Calculated properties

- Al16Pd7Ti6 (space group Fm-3m): r2SCAN meta-GGA net magnetic moment 0.00 μB/atom